Simulation summary

When the reaction O-GeI3* + H → O-GeI2* + HI (ligand's removal by a hydrogen atom; following O-H* + GeI4 → O-GeI3* + HI; the grafted Ge is bonded to one O of the surface) on α-cristobalite SiO2(101) at a hydroxyl coverage of 4.9 nm⁻² (one OH per silanol Si) (1.63 nm² cell) is calculated with HSE06-D3(BJ)//r²SCAN+rVV10 (remark: not checked against measurements; no saddle was found), the overall activation energy (maximum energy increase from any state to any later state, including desorption) is 0.44 eV. We ran rev-vdW-DF2//r²SCAN+rVV10 on the reaction O-H* + Mn(EtCp)2 → O-Mn(EtCp)* + EtCpH (first ligand exchange) on hydroxylated monoclinic HfO2(-111), with 2.3 terminal OH and 2.3 bridging OH per nm² (1.31 nm² cell) (remark: r2SCAN+rVV10 missed its lab check on barriers; a lower path may exist) and found that its overall activation energy, largest rise from any state to a later one, with desorption included is 0.50 eV. We ran rev-vdW-DF2 on boron diffusion from below toward the Ru(10-11) surface (1.5 B atoms/nm², from its most stable site 2.15 to 4.3 Å deep to that up to 2.15 Å deep) (remark: not checked against measurements) and found that its E_a (overall, without ZPE) is 1.64 eV, its ZPE(TS) − ZPE(IS) is -0.03 eV and its attempt frequency at 300 °C is 8.7e+12 s⁻¹.